Computed values

NiC4O4·6H2O [P21/c] | HSE | theoretical Eg^dir 4.46 eV
NpPb2TlCl8 [Pmmm] | HSE | theoretical Eg^dir 3.22 eV